First-principles data

Formula	Space group	Theory	Volume [Å³/atom]
Zr2ScLiO6	C2/m	DFT (LDA)	13.7